Calculated properties

formula & case & method & DW width 2ξ from tanh fit [Å] \\
\hline
R3c-LiTaO₃, 180° wall on (112̄0) & Y wall at +3% equibiaxial strain transverse to P_s & r2SCAN & 2.9 \\